Computed values

| Formula | System | Method | Remark | O K-edge σ_abs at peak 1 of 4 [Mb] | Oxygen K-edge photoabsorption cross section at peak 2 of 4 [Mb] | Peak absorption cross section σ_peak at the oxygen K edge (3rd peak out of 4) [Mb] | Photoabsorption cross-section σ at O K-edge peak 4 of 4 [Mb] |
|---|---|---|---|---|---|---|---|
| low-density amorphous InGaZnO4 (5.24 g/cm³) | O atom (neighbours Ga at 1.85 Å (which has 4 O), Zn at 2.10 Å (4 O), In at 2.22 Å (5 O), In at 2.25 Å (5 O)), quenched, defect-free, sample ID 7, 1 eV broadening applied, energy calibrant: measured ZnO peak | LAK with a full core hole on r2SCAN geometries | not checked against measurements; a learned potential made the glass | 1.48 | 0.64 | 0.63 | 0.59 |
| amorphous indium-gallium oxide (2:1 In:Ga) | O atom (neighbours Ga at 1.88 Å (which has 5 O), In at 2.07 Å (5 O), In at 2.22 Å (6 O); 3.53 Å from the defect) at an O vacancy (charge +2; the missing O was bonded to 2 In and 1 Ga; nearest metals Ga at 2.6 Å, In at 2.6 Å, In at 2.8 Å, In at 3.2 Å and In at 3.4 Å), 1 eV line broadening, absolute energy scale set by the measured peak of ZnO | r2SCAN with half a core hole | not checked against measurements; a learned potential made the glass; includes a lasting rearrangement of the glass | 1.13 | 0.76 | 0.78 | 0.49 |